Calculated properties

| compound | space group | method | result |
|---|---|---|---|
| rubidium yttrium oxide RbYO₂ | R-3m, no. 166 | r²SCAN, of the electrons alone, at long wavelengths | refractive index (RI) 1.856; birefringence 0.097 |
| Ti₅Si₂C₃ MAX phase | - | DFT (r2SCAN) | elastic shear modulus 142 GPa; Young's modulus 340 GPa |